{"compound": "strontium pyroniobate (Sr₂Nb₂O₇)", "space_group": "Cmcm, orthorhombic", "method": "r2SCAN", "mean electron effective mass [m_e]": 0.83}
{"compound": "silver manganese titanium sulfide (Ag₂MnTi₂S₆)", "space_group": "P-31m, trigonal", "method": "r2SCAN", "largest spin moment within a sphere [μB]": 4.13}
{"compound": "VClF", "space_group": "C2/m, monoclinic", "method": "r2SCAN+U+rVV10", "volume [Å³/atom]": 16.9}
{"compound": "hafnium nickel silicide (HfNi₆Si₄)", "space_group": "P-6m2, hexagonal", "method": "r2SCAN", "volume [Å³/atom]": 11.9}
{"compound": "NaIrF6", "space_group": "R-3", "method": "r2SCAN", "electron mass (along c) [m_e]": 48}
{"compound": "La-Ag-Al compound LaAgAl₂", "space_group": "Cmcm, orthorhombic", "method": "r2SCAN", "mean Bader charge (La) [e]": 1.47, "mean Bader charge (Ag) [e]": -2.11, "mean Bader charge (Al) [e]": 0.32}
{"compound": "C₅H₆N₆", "space_group": "P2/c, monoclinic", "method": "r2SCAN+rVV10", "formation energy [eV/atom]": 0.05}
{"compound": "cesium iron bromide (Cs₃FeBr₅)", "space_group": "I4/mcm, tetragonal", "method": "r2SCAN+U+rVV10", "mean spins with what they induce (Fe) [μB]": 4}
{"compound": "TiW2", "space_group": "P-3m1", "method": "r2SCAN", "states at Fermi level with spin-orbit coupling [per eV per atom]": 0.76, "cohesive energy with spin-orbit coupling [eV/atom]": 6.66}
{"compound": "barium magnesium neptunium oxide (Ba₃MgNp₂O₉)", "space_group": "C2, monoclinic", "method": "r2SCAN+U", "volume [Å³/atom]": 15.5}
{"compound": "La₆Sb₂AsSe₃", "space_group": "C2/m, monoclinic", "method": "r2SCAN+rVV10", "shear modulus [GPa]": 37.7, "Young's modulus [GPa]": 95.3, "Poisson ratio": 0.26, "density [g/cm³]": 6.29, "hydrostatic bulk modulus [GPa]": 67.4, "universal anisotropy index": 1.7}
{"compound": "Zr-Pt-Zn compound ZrPtZn₂", "space_group": "F-43m, cubic", "method": "r2SCAN", "bulk modulus [GPa]": 150}
{"compound": "ThGeS₄", "space_group": "I4₁/amd, tetragonal", "method": "r2SCAN+rVV10 shifted to the HSE06 gap", "refractive index at 589 nm (across c)": 2.59, "refractive index at 589 nm (along c)": 3.05}
{"compound": "CsSeCN", "space_group": "Pnma", "method": "r2SCAN with spin–orbit coupling", "valence spin splitting [meV]": 0.00, "valence spin splitting coefficient α [eV Å]": 0.00, "conduction spin splitting [meV]": 0.00, "conduction spin splitting coefficient α [eV Å]": 0.00}
{"compound": "HgCs₂GeCl₆", "space_group": "Fm-3m, cubic", "method": "r2SCAN+rVV10", "mean Bader basin volume (Cs) [Å³]": 37.4, "mean Bader basin volume (Hg) [Å³]": 19.4, "mean Bader basin volume (Ge) [Å³]": 15.0, "mean Bader basin volume (Cl) [Å³]": 30.2}
{"compound": "Ga₂InIr₂NiZr₃", "space_group": "Amm2, orthorhombic", "method": "r2SCAN", "formation energy [eV/atom]": -0.81}